First-principles data

GGA-PBEsol predicts that a neutral Mn vacancy in RaMn2O3 (space group C2/m) (36-atom cell) has a calculated widest gap in the density of states around EF of 0.348 eV and a calculated energy gap between occupied and unoccupied states of 0.348 eV.
r2SCAN meta-GGA gives ordered In0.125Al0.875As0.875Sb0.125 (space group Cm, #8) a calculated widest gap in the density of states around EF of 1.507 eV and a calculated energy gap between occupied and unoccupied states of 1.507 eV.
GGA-PBEsol gives AuPSr (space group Immm, #71) an incompressibility of 72 GPa.
GGA-PBEsol gives Al4As2NP (space group Pmm2, #25) a DOS within ~0.4 eV of EF of 0.055 states/eV per atom.
GGA-PBEsol gives the uranium diarsenide(010) surface (space group Pnma, #62) (5.7 Å film) a vacuum work function of 4.3 eV.
r2SCAN meta-GGA gives Zn substituting for Al in GaAl2BP4 (space group Amm2) (1 in 8) a calculated widest gap in the density of states around EF of 1.094 eV and a calculated energy gap between occupied and unoccupied states of 0.000 eV.
HSE06 hybrid DFT predicts that a (11-20) film of AuSnAs (about 8 Å thick (on the ordered crystal's own axes), with Ag for the outermost Au) has a DOS within ~0.2 eV of EF of 0.382 states/eV per atom.
DFT-LDA gives the potassium dichloroiodate(001) surface (space group C2/c, #15) (8.7 Å film) a CBM depth below vacuum of 4.2 eV.
r²SCAN+D3(BJ) predicts that Pt4S5Se5Zr (space group Cm, #8) has an average layer spacing d_avg of 5.629 Å.
r2SCAN meta-GGA predicts that Ga3La2N6Y (space group C2, #5) has a calculated bandgap energy of 3.0 eV.
HSE06 hybrid DFT predicts that InNp2Rh2 (space group P4/mbm, #127) has a DOS within ~0.2 eV of EF of 0.530 states/eV per atom, a near-EF spin polarization of -1.13 % and a largest single-site spin moment (m_max) of 3.149 μB.
DFT-LDA predicts that MgMo2Si2 (space group P4/mbm, #127) has a DOS within ~0.4 eV of EF of 0.261 states/eV per atom.